Task: estimate the r2SCAN on r2SCAN+rVV10 geometries result for 2H-stacked WSe2 (P63/mmc) in which technetium substitutes for 4.17% of the tungsten atoms (impurity density 6.7×10²⁰ cm⁻³) (bulk layered crystal, periodic array of neutral dopants, at the undoped r2SCAN+rVV10 lattice, site symmetry mm2, no spin-orbit coupling) (remark: not checked against measurements; another form is close in energy, and other methods may prefer it).
Answer: calculated mean energy of the majority-spin Tc d level in the gap (above the valence band edge) 0.75 eV, calculated bottom of the majority-spin Tc d level in the gap (above the valence band edge) 0.62 eV, calculated top of the majority-spin Tc d level in the gap (above the valence band edge) 0.82 eV, filling of the majority-spin Tc d level in the gap 100 % and share on Tc of the majority-spin Tc d level in the gap 30 %